Simulation summary

Q: What does LDA on r²SCAN+rVV10 geometries give for a free-standing (011) film of 8 cation layers cut from polar orthorhombic (Pca21) Hf0.5Zr0.5O2 (polar axis c, Hf and Zr in alternate planes, bare) (remark: not checked against measurements; includes the effect of the field from its faces' net charge; it may have no barrier to the lower form; only metastable)?
A: The surface excess energy per unit area relative to the parent crystal, averaged over both sides is 1.878 J/m^2 and the relative energy with the bulk monoclinic (P21/c) phase set to zero is 592.5 meV per cation.

Task: estimate the harmonic transition-state theory on rev-vdW-DF2 result for the reaction Mo(C6H6)2* → Mo(cyclo[CCHCHCHCHCH])(C6H6)* + H* on Mo(321) precovered with 10.8 H per nm² (lateral cell area: 1.67 nm²) (remark: this method missed its lab check on clean surfaces' barriers; an adsorbate's ring lies on the surface, and has nearly left its metal; may be too fast, as any rise to the separated fragments isn't counted).
Answer: log10(k$_{f}$/s⁻¹) at 200 °C 8.1, log10(k$_{f}$/s⁻¹) at 300 °C 8.9 and log10(k$_{f}$/s⁻¹) at 400 °C 9.4

Task: estimate the HSE06 result for an As vacancy near the interface of Al2O3 on In-terminated InAs(001) (8.2 Å into the InAs from interface 2, the lower cation-terminated (001) face of InAs against Al2O3, at a site bonded to 4 In, Fermi level at the VBM of InAs, against grey As) (remark: one site in one model; a charge may be bound only by the small cell; not checked against measurements).
Answer: E$_{f}$ (q = -2) 4.60 eV

Q: What does optB88-vdW//rev-vdW-DF2 give for the reaction 13/2 [AlH(CH3)2]2(g) + [NiCl2]2(g) → Ni2Al3(s) + 6 Al(CH3)3(g) + 4 Al(CH3)2Cl(g) + 13/2 H2(g) (remark: this method missed its lab check, putting depositions too far uphill)?
A: The reaction energy from total electronic energies is -4.81 eV, the reaction free energy ΔG(T = 200 °C, p$_{i}$ = 1 bar for each gas) is -11.08 eV, the reaction free energy ΔG(T = 300 °C, p$_{i}$ = 1 bar for each gas) is -12.28 eV and the reaction free energy ΔG(T = 400 °C, p$_{i}$ = 1 bar for each gas) is -13.48 eV.

Q: What does RPBE on rescaled rev-vdW-DF2 geometries give for hydrogen ingress at the stepped (10$\bar{1}$5) face of ruthenium (H areal density 1.0 nm⁻², from the energetically preferred site in the top 2.15 Å to that 2.15–4.3 Å below the surface) (remark: not checked against measurements; not the effective barrier, as the route passes a lower minimum that would trap the atom)?
A: The E$_{TS}$ − E$_{IS}$ without zero-point energy is 0.52 eV.

Q: What does rev-vdW-DF2 give for the reaction Ta(CH3)NCl2* + H* → TaNCl2* + CH4* on N-terminated ε-TaN(10-11) (remark: this method missed its lab check)?
A: The energy barrier measured from the isolated adsorbed reactants is 1.63 eV.

Q: What does r²SCAN on HSE06 geometries give for a C$_{\mathrm{Si}}$-Ga$_{\mathrm{Si}}$ pair in 4H-SiC (space group No. 186) (4H polytype, charge 0, spin 1/2, on the hexagonal site of Si and the quasi-cubic site of Si, about Cs symmetry, nucleus: C with 3 Si at 1.85 to 1.88 Å and 1 Ga at 1.98 Å, 3.28 Å from the atom with the most spin, mean of 2 alike)?
A: The atomic spin population (Voronoi partitioning) is 0.065 electrons.

Q: What does RPBE give for Ba1 O3 Ti1 (space group No. 99) (tetragonal perovskite cell, (011) plane sheared in [100], only that shear stress nonzero) (remark: in r2SCAN the structure is unstable, or nearly so, even before it's strained; the structure may change to another form before the highest stress)?
A: The true stress in shear at 1.92% strain is 0.61 GPa, the true stress in shear at 2.4% strain is 0.98 GPa, the true stress in shear at 3.5% strain is 1.84 GPa, the true stress in shear at 4.4% strain is 2.44 GPa, the true stress in shear at 5.2% strain is 3.11 GPa and the true stress in shear at 7% strain is 4.36 GPa.

Task: estimate the ωB97M-V/SMD//B3LYP-D4 result for the intermediate in the aqueous cleavage of the Si-N bond of Si(CH3)3-NHSiH3 (a cluster model of SiCN) by F⁻ with NH4⁺ (3 further explicit waters, etchant at 1 mol/L, its parts already together, associative path; at this point: adduct).
Answer: Wiberg bond index (WBI) for the Si-N bond to the departing group 0.37, IAO charge on the central Si atom 1.50 e, leaving-nitrogen IAO charge -0.95 e and Wiberg bond index of the newly formed Si–F bond 0.35

Task: estimate the r²SCAN result for Si on Ga's site next to a vacancy of Ga in wurtzite GaN (space group P63mc) (charge 0, C1 symmetry, local vibrational mode: the 5th highest of 7, in a phonon gap) (remark: the ground state's spin is unsure).
Answer: fraction of the mode's kinetic energy on one N atom 1.70 Å from the defect Si atom 0.36, proportion of the vibrational mode's kinetic energy localised on the silicon of the defect 0.22, kinetic energy distribution (KED) fraction for the most strongly contributing of 3 N atoms located 1.80 Å from the defect Si 0.10, fraction of the mode's kinetic energy on an N atom 1.80 Å from the defect's Si (2nd largest fraction among 3 such atoms) 0.07, modal KE fraction (nearby Ga, higher value of 2) 0.07 and mode kinetic energy fraction on the smaller contributor of 2 nearby Ga atoms 0.06

Task: estimate the RPBE//rev-vdW-DF2 result for atomic oxygen adsorbed as a layer on Al-terminated NiAl(100) (lateral cell area: 1.0 nm²) (remark: not checked against measurements).
Answer: E$_{f}$ per adsorbate at 1.0 nm⁻² (average, referenced to O$_{2}$(g)) -3.84 eV

Q: What does rev-vdW-DF2 give for the Mo/Si-terminated tetragonal MoSi$_{2}$(110) surface with subsurface interstitial O (3 O adatoms per cell (5.6 nm⁻²), the most weakly bound one moved to its preferred subsurface site no deeper than 2.15 Å while the rest remain adsorbed) (remark: this method missed its lab check on pure metals; metastable, as a structure with another adatom moved lies lower)?
A: The E$_{rel}$ with respect to O_ads is 1.59 eV.

Task: estimate the DD-PBE0 on HSE06 geometries result for a C$_{\mathrm{N}}$-C$_{\mathrm{N}}$ pair in Al1 N1 (charge +3, spin 1/2, about Cs symmetry, nucleus: N with 4 Al at 1.85 to 1.90 Å, 3.33 Å from the atom with the most spin).
Answer: isotropic hyperfine parameter A$_{iso}$ of ¹⁴N 4.54 MHz, nitrogen-14 anisotropic hyperfine parameter (A∥ − a)/2 1.32 MHz, e²Qq/h (¹⁴N) -0.19 MHz and atomic spin population (Voronoi partitioning) 0.024 electrons

Task: estimate the rev-vdW-DF2//r²SCAN+rVV10 result for the reaction N-H* + PO(OMe)3 → N-PO(OMe)2* + MeOH (first ligand exchange) on β-Si3N4(0001) with 6.0 NH2 and 6.0 NH per nm² (1.50 nm² cell) (remark: not checked against measurements).
Answer: reactant E$_{ad}$ (negative for exothermic adsorption) -0.59 eV, energy of the separated products relative to the separated reactants -0.24 eV, ΔE from infinitely separated reactants to infinitely separated products for the best of the sites tested -0.37 eV, ΔE$_{rxn}$ from separated reactants to products still adsorbed on the surface -0.60 eV and desorption energy of the gas-phase product 0.36 eV

Task: estimate the RPBE on rescaled r²SCAN geometries result for an additional O atom in a-Ru$_{46}$W$_{28}$N$_{26}$ (most favorable site in a single supercell, 1.95, 2.11 and 2.15 Å from nearby W atoms, zero-point energy not included) (remark: not checked against measurements; a site's energy may be too low, if the glass itself settled; a most stable site has a host atom moved to another place, and a lower one may have been missed; a learned potential made the glass).
Answer: solution energy per atom at the most stable site relative to triplet O$_{2}$ gas -1.89 eV

Task: estimate the rev-vdW-DF2//r²SCAN+rVV10 result for GaMe3 adsorbed on bare rutile GeO2(110) (molecular adsorption, coverage 0.93 nm⁻²) (remark: not checked against measurements; depends on the slab's thickness; at best metastable, as a reacted form is lower in r2SCAN+rVV10).
Answer: adsorption energy, negative when adsorption is favourable -0.78 eV